Computed values

Within r2SCAN+rVV10, Bi₅Ti₂O₁₂ (C2/m) is found to have a formation energy of -1.93 eV/atom. Within DFT-r2SCAN, GaAgC₄P₂N₂ (Cmm2) is found to have an electron effective mass of 1.67 m_e. Within DFT (LDA), MgTi₃N₂ (P6₃/mmc) is found to have a formation energy of -1.51 eV/atom. Within rVV10, InGeTe₃ (P3̄1m) is found to have a volume of 33.0 Å³/atom. Within PET-OMat-S (machine-learned potential), GaInNiZr₆ (P6̄) is found to have a formation energy of -0.35 eV/atom. Rb2AgInCl6 double perovskite (Fm-3m) was studied in DFT-r2SCAN, where its volume equals 28.2 Å³/atom. Within DFT-r2SCAN, C38-type MnGeAl is found to have a density of states within about 0.2 eV of the Fermi level of 0.544 states/eV per atom. Ta2VMnCo2 (C2/m) was studied in DFT-r2SCAN (remark: doubtful), where its formation energy equals -0.18 eV/atom. Within DFT-HSE06, AlCuSeS (Pm) (remark: doubtful: it includes the strain energy of another functional's geometry) is found to have an energy of mixing from CuAlSe2 and CuAlS2 in the P42/m structure of 1.319 meV/atom. TaNb₂HfC₄ (Pmmm) (with the lattice vectors of TiNb₂TaC₄) was studied in DFT-r2SCAN, where its electron-phonon coupling constant λ equals 0.736 and its electrons' mean free path at 300 K equals 4.798 nm. Hf2V4CN5 (P3m1) was studied in DFT-PBEsol, where its calculated band gap equals 0.00 eV. Within r2SCAN+D3(BJ), W4S3Se5 (P3m1) (+2.4% biaxial strain in the (0001) plane, other dimensions held) is found to have a calculated smallest direct gap of 0.470 eV. Within DFT-PBEsol, AgCs₅I₄ (I4/mmm) is found to have an electron effective mass of 0.49 m_e. Within DFT-HSE06, CsPN₂ (Fd3̄m) is found to have a calculated band gap of 4.20 eV. Ca2Ga2Al2Se3S5 (P1) was studied in DFT-r2SCAN, where its volume equals 24.0 Å³/atom. Zn₂Ti₆C (P6̄2m) was studied in DFT-PBEsol, where its bulk modulus equals 140 GPa.